Simulation summary

Compound  Symmetry  System  Method  Remark  Result
[Hf(C4H3O6)(H2O)5]+ in water  -  dodecahedral, singlet, ligand bound by 1 alcohol O and 2 carboxyl O, protonated at alcohol O; ligand, in any protonation state: L-tartrate  ωB97M-V/SMD//B3LYP-D4 with 12 explicit outer waters  -  summed IAO partial charge of the outer waters 0.47 e
α-cristobalite SiO2(101) with 4.9 single silanols per nm²  -  reaction O-Pd(acac)* + HCOOH → O-Pd(O2CH)* + Hacac (co-reactant's ligand exchange; following O-H* + Pd(acac)2 → O-Pd(acac)* + Hacac; the grafted Pd is bonded to one O and one OH of the surface), 1.63 nm² cell  transition-state theory on RPBE//r²SCAN+rVV10  r2SCAN+rVV10 missed its lab check on barriers  lg(r/s⁻¹) per vacant site for reaction from the gas phase at 100 °C and 1 Torr -12.3; lg(r/s⁻¹) per vacant site for reaction from the gas phase at 200 °C and 1 Torr -9.5; lg(r/s⁻¹) per vacant site for reaction from the gas phase at 300 °C and 1 Torr -7.7; lg(r/s⁻¹) per vacant site for reaction from the gas phase at 400 °C and 1 Torr -6.4; log10(k/s⁻¹) from the adsorbed state at 100 °C -3.0; log10(k/s⁻¹) from the adsorbed state at 200 °C 0.3
a-In-Zn-O (cation ratio In:Zn = 5:1)  -  In atom (neighbours O at 2.05, 2.06, 2.15, 2.15 and 2.24 Å; nearest metal In at 3.20 Å; 2.44 Å from the defect) at an O vacancy (charge +2; the missing O was bonded to 2 In and 2 Zn; nearest metals Zn at 2.3 Å, In at 2.4 Å, In at 2.4 Å, Zn at 2.7 Å and In at 3.8 Å)  LAK on r²SCAN geometries  such values missed their lab check, which had only other elements; a learned potential made the glass  ¹¹⁵In quadrupolar coupling constant C_Q 355 MHz; electric field gradient asymmetry parameter 0.74
wurtzite ZnO  -  defect pair of a copper atom occupying a zinc lattice site and a tin atom occupying a zinc lattice site, charge +2, spin 1/2, about C1 symmetry, nucleus: Cu with 4 O at 1.89 to 2.30 Å, part of the defect and with the most spin  r²SCAN on HSE06 geometries  not checked against measurements  copper-63 quadrupolar coupling constant 74.6 MHz
amorphous InGaZnO_x (In/Ga/Zn molar ratio 3/1/1)  -  Zn atom (bonded to 4 O at 1.95 to 2.07 Å), defect-free, quenched sample 5  LAK on r²SCAN geometries  such values missed their lab check; a learned potential made the glass; the sign means little, as η is near 1  zinc-67 quadrupolar coupling C_Q -17.7 MHz
initially unpassivated, dimerized germanium (100) in the buckled p(2×2) structure, after adsorbing 3.1 sulfur atoms per nm²  -  reaction 1/2 S2(g) → S(surface), 1.28 nm² cell  r²SCAN+rVV10  this method missed its lab check on metals; a rebuilt layer, which a real surface needn't reach  integral reaction energy at this coverage, averaged from zero coverage -1.78 eV; coverage-averaged reaction energy, 1.6 nm⁻² → this coverage -1.83 eV
HCHO on Rh(111) with 1.9 preadsorbed MeCp ligands per nm²  -  1.57 nm² cell  rev-vdW-DF2  this method missed its lab check on clean surfaces  energy of adsorption (negative = exothermic) -1.09 eV
near-interface V_O, monoclinic HfO2(001) on amorphous SiO2  -  0.7 Å into the monoclinic HfO2 from interface 1  DFT (r2SCAN)  one site in one model; the defect moves or rebonds away from this site; its rebonding leaves an atom further out short of a bond; the same calculation in HSE06 missed its lab check  thermodynamic transition level ε(+2/0) referenced to the valence band maximum of monoclinic HfO2 3.81 eV; thermodynamic transition level ε(0/-1) referenced to the valence band maximum of monoclinic HfO2 4.12 eV; thermodynamic transition level ε(-1/-2) referenced to the valence band maximum of monoclinic HfO2 4.47 eV
InN (0001) surface, 2×2, In adatoms, otherwise adsorbate-free  -  neutral Zn atom on In's site, 1.30 nm² cell  r²SCAN+rVV10  this method missed its lab check; the polar slab has an unscreened field; the reference's carrier lies at the surface, so it depends on that one's depth  segregation energy E(adatom) − E(L5) -0.10 eV; segregation energy from the fifth atomic layer to a threefold top-layer site (negative if favourable) -0.74 eV; total-energy difference E3 − E5 for segregation from the fifth to the third atomic layer -0.24 eV
the reaction Ru(Me-amd)2(CO)2* → Ru(Me-amd)(CO)2* + Me-amd* on Ru(0001) precovered with 3.8 NH per nm²  -  1.59 nm² cell, Me-amd: N,N'-dimethylacetamidinate  RPBE//rev-vdW-DF2  the barrier may be far too high, as the path may not begin at the reactant's lowest pose; DFT didn't follow the whole path; the reactant is unbound in this method, so this means little  activation energy from the adsorbed reactant 0.16 eV
H_i in a-In-W-O (In:W = 5:1)  -  -  HISS  a learned potential made the glass; leaves out levels buried in the valence band  std. dev. over sites of the occupied H KS level, charge -1 0.24 eV
wurtzite ZnO with Ca on 41.7% of the cation sites  -  stress-free, one quasi-random Zn28Ca20O48 cell, uniform polarization reversal through the layered hexagonal structure  DFT (r2SCAN)  the same calculation in r2SCAN+rVV10 missed its lab check; real films switch at far lower fields  Ec (intrinsic, max. path slope, forward) 5.5 MV/cm; homogeneous-switching coercive field from the path's steepest slope, backward 7.9 MV/cm
wurtzite AlN  P63mc, no. 186  interstitial aluminum, net spin 0 μB at charge +3 and 1 μB at charge +2, in a metastable form at charge +2  DD-r²SCAN  one charge is never the lowest (negative U); from an extrapolated curve; such values missed their lab check  ΔE_rel at q = +2, initial geometry q = +3 1.66 eV
amorphous HfO2 with 6.7 F per nm²  -  surface F atom (bonded to Si of the adsorbate; 1.9 Å below the adsorbate-free surface's top heavy atom) beside reacted Si2Cl6 (split into Cl5FSi2 (with F from the slab, on Hf) and Cl (on Hf)), coverage 0.84 per nm²  HSE06 ΔSCF on r²SCAN+rVV10 geometries  its lab check passed, but had no case like this; one small patch, and a learned potential made the glass; the surface is metastable, as it has a lower form; other products may be lower  binding energy Eb of the fluorine 1s level with respect to the vacuum level of the surface without adsorbates (calibrated to one measured line) 692.92 eV
hexagonal La2O3  P-3m1  C on O's site, net spin 1 μB at charge +5 and 0 μB at charge +4, in a metastable form at charge +4  DD-r²SCAN  one charge is never the lowest (negative U); an unsure charge correction; such values missed their lab check  vertical emission energy for radiative capture of an electron by the defect in charge state +5 1.51 eV; vertical photoionisation energy for electron release from charge state +4 4.74 eV
α-Al2O3  R-3c  Si on Al's site, net spin 1 μB at charge 0 and 0 μB at charge -1, in a metastable form at charge -1  hybrid DFT (HSE06)  one charge is never the lowest (negative U); such energies were too low in their lab check  vertical photoionisation energy for electron release from charge state -1 3.08 eV; vertical emission energy for radiative hole capture at charge state -1 5.04 eV